Computed values

crystal  space group  theory  B_0 [GPa]
Y6AlGaCN  F-43m  HSE06 hybrid DFT  90
SnPtTe4  Imma  PET-OMAD-S (machine-learned potential)  25